First-principles data

At the r²SCAN level, Ti7P3 (P63mc) shows a D_calc of 4.667 g/cm^3, a mean NN distance of 2.468 Å, a cell length a of 8.426 Å, a c of 4.953 Å and an average first-shell bond length around the Ti site of 2.489 Å.

According to r2SCAN+rVV10, Cl1 Ru1 Te1 (P-1, #2) (P-1 configuration, 62% heteroatomic pairs) has a D_calc of 6.293 g/cm^3, a mean NN distance of 2.434 Å, a cell length a of 6.766 Å, a b of 6.828 Å and a c of 6.860 Å.

At the HSE06+D3 level, C2H6N4Se2 (P21/c) shows a D_calc of 2.520 g/cm^3, a mean NN distance of 1.181 Å, a cell length a of 6.307 Å, a b of 4.755 Å, a c of 12.02 Å and an angle between the a and c axes of the conventional cell of 116.9 deg.

According to r²SCAN, Ru3Co (Imm2) has a D_calc of 11.70 g/cm^3, a mean NN distance of 2.578 Å, a cell length a of 2.686 Å, a b of 8.365 Å, a c of 4.576 Å and an average distance from the Co site to its 12 nearest neighbors of 2.626 Å.

At the r²SCAN level, Ca1 Co1 Ni1 Si2 (I-4, #82) shows a D_calc of 4.738 g/cm^3, a mean NN distance of 2.422 Å, a cell length a of 5.538 Å and a c of 19.55 Å.

At the r²SCAN level, Cu2HgPbS3Se (Cc) shows a D_calc of 6.418 g/cm^3, a mean NN distance of 2.375 Å, a cell length a of 11.34 Å, a b of 8.107 Å, a c of 7.991 Å and an angle between the a and c axes of the conventional cell of 90.28 deg.

According to PBEsol, RbNaCdTe2 (Cm) has a D_calc of 4.575 g/cm^3, a mean NN distance of 3.066 Å, a cell length a of 13.43 Å, a b of 13.45 Å, a c of 8.360 Å and an angle between the a and c axes of the conventional cell of 113.7 deg.

According to r²SCAN, Be2 Cd3 S1 Se4 (R3m, #160) has a D_calc of 4.999 g/cm^3, a mean NN distance of 2.394 Å, a cell length a of 4.001 Å, a c of 50.56 Å and an average distance from the Be site to its 4 nearest neighbors of 2.353 Å.